Computed values

According to collision-limit rate theory on PW6B95-D3(BJ)//ωB97X-D3(BJ), the vapor-phase conversion of Ta(C₂H₅)F₄ and Zn(C₂H₅)₂ into Ta(C₂H₅)₂F₃ and Zn(C₂H₅)F by exchange of ligands (remark: not checked against measurements; no saddle was found, and the real rate may be far lower; one step's saddle wasn't found in DFT) has a log10 of an upper bound on the rate constant in cm³ molecule⁻¹ s⁻¹ (100 °C, high-pressure limit) of -17.8, a log10 of an upper bound on the rate constant in cm³ molecule⁻¹ s⁻¹ (200 °C, high-pressure limit) of -16.0, a log10 of an upper bound on the rate constant in cm³ molecule⁻¹ s⁻¹ (300 °C, high-pressure limit) of -14.9 and a log10 of an upper bound on the rate constant in cm³ molecule⁻¹ s⁻¹ (400 °C, high-pressure limit) of -14.1.
At the PBEsol ΔSCF on r2SCAN+rVV10 geometries level, a C atom (in C2H5; bonded to 2 H and C, and to O of the surface) of reacted ZnEt2 (split into C2H5Zn (on Cu and O) and C2H5O (with O from the slab, with no bond to the surface)) on pristine Cu₂O(111) (coverage 0.81 per nm²) (remark: its lab check passed, but had no case like this; another termination may be more stable; the surface is metastable, as it has a lower form; includes a rearrangement of the slab; other products may be lower; less sure, as electrons probably drifted into a level that the hole pulls down) shows a core-level C 1s binding energy (from the vacuum level of the adsorbate-free surface, calibrated to one measured line) of 291.27 eV.
At the DFT-r2SCAN level, the arsenic–hydrogen complex (As_Ga–Hᵢ) in zinc blende gallium monoarsenide (F4̄3m, no. 216) (charge -1, C3v symmetry, local vibrational mode: the 2nd highest of 2, a bend or wag of H across its bond to As, 2-fold degenerate) shows an isotope shift of the harmonic wavenumber (D in place of the defect's H) of -227.9 cm-1 and a harmonic H/D wavenumber ratio (D in place of the defect's H) of 1.408.
At the DFT (LDA) level, Zn/Zr co-substituted wurtzite GaN with cation-site fractions of 8.33% Zn and 8.33% Zr ((0001) film at +2% biaxial strain, one quasi-random Ga40Zn4Zr4N48 cell) (remark: not checked against measurements) shows a lattice constant a of 3.261 Å and a lattice constant c of 5.088 Å.
At the one-shot HSE06 on r2SCAN+rVV10 orbitals and geometries level, a free-standing (101) film of 6 cation layers cut from tetragonal (P42/nmc) Hf0.5Zr0.5O2 (indexed on a 3.6 × 3.6 × 5.2 Å cell, Hf and Zr in alternate planes, bare, doped with 1 N for O and 1 F for O per 45 Å² cell, dopants in the outermost cation layer) (remark: not checked against measurements; the doped film is only metastable) shows a solution energy (taking up HF and NH3 and giving off H2O) of 0.891 eV per N.
At the HSE06 ΔSCF on r2SCAN geometries level, a Zn atom (neighbours O at 1.91, 1.95, 1.97 and 2.12 Å; nearest metal Zn at 2.82 Å) in amorphous oxide with a metal composition of In:Ga:Zn = 1:3:2 (defect-free, quenched sample 6) (remark: not checked against measurements; a learned potential made the glass) shows a core-level Zn 2p binding-energy shift (relative to its element's mean in the defect-free film) of 0.21 eV.
At the HSE06 on r2SCAN geometries level, an O atom (bonded to 3 In and 1 Zn at 2.05 to 2.27 Å) in amorphous oxide with a metal composition of In:Ga:Zn = 1:1:4 (defect-free, quenched sample 6) (remark: such values missed their lab check; a learned potential made the glass) shows a quadrupole coupling C_Q of ¹⁷O of 2.06 MHz.
According to r2SCAN+rVV10, one Ne atom in amorphous phase of La₂Si₂O₇ (remark: not checked against measurements; a learned potential made the glass; in some cells the energy may include a settling of the glass, or the top is approximate, as no saddle converged, or the gas only turns or shifts at the saddle, or counted from a lower form of the glass, or a structure isn't fully relaxed) has a barrier to diffusion (highest point of the easiest path through the glass, relative to the lowest site, median over 5 cells) of 1.46 eV and a barrier to diffusion with zero-point energy (highest point of the easiest path through the glass, relative to the lowest site, median over 5 cells) of 1.47 eV.
According to HSE06 on r2SCAN geometries, Si replacing P at a full screw dislocation in cubic gallium monophosphide (F4̄3m, no. 216) (Burgers vector 1/2⟨110⟩, line along ⟨110⟩, core structure: glide set, reconstructed with a double period, one defect per 15.4 Å of line) (remark: not checked against measurements) has a most stable charge state (at the core, Fermi level at mid-gap) of -1 e, a most stable charge state (in the bulk, Fermi level at mid-gap) of -1 e, a transition level above the bulk valence band (+1/-1, at the core) of 0.75 eV and a transition level above the bulk valence band (0/-1, in the bulk) of 0.14 eV.
At the DFT-r2SCAN level, interstitial O in amorphous In-Ga-Zn-O with an In:Ga:Zn atomic ratio of 5:1:3 (charge -1, with O bonded to Zn at 1.97 Å, In at 2.13 Å, In at 2.17 Å) (remark: a learned potential made the glass) shows a Bader charge of that O of -0.94 e.
At the DFT-r2SCAN level, an O atom (bonded to 1 In and 2 Ga; 3.57 Å from the defect) at interstitial H (charge +1; as a hydroxyl; nearest metals In at 2.3 Å, In at 2.6 Å, In at 2.7 Å, In at 2.7 Å and Ga at 3.0 Å) in amorphous oxide of In and Ga in the atomic ratio 2:1 (remark: not checked against measurements; a learned potential made the glass; without the cell's charged background, about 0.2 eV higher per unit of positive charge; with the core hole its sign may differ) shows an initial-state O 1s binding-energy shift (relative to its element's mean in the defect-free film) of -0.06 eV and an initial-state O 1s binding-energy shift (relative to the same atom without the defect) of 0.40 eV.
At the rev-vdW-DF2//r2SCAN+rVV10 level, the reaction O-Sb(OEt)2* + Sb(SiMe3)3 → O-Sb(OEt)(Sb(SiMe3)2)* + SiMe3(OEt) (ligand swap with a co-reactant; following O-H* + Sb(OEt)3 → O-Sb(OEt)2* + EtOH; the grafted Sb is bonded to one O of the surface) on hydroxylated α-cristobalite SiO₂(101) with 4.9 single silanols per nm² (1.63 nm² cell) (remark: not checked against measurements) shows an adsorption energy before reaction (negative if bound) of -0.78 eV, a reaction energy (from the separated reactants to the separated products) of -0.67 eV, a reaction energy (from the separated reactants to the separated products, at the best site found) of -1.00 eV and a reaction energy (from the separated reactants to the adsorbed products, before desorption) of -0.50 eV.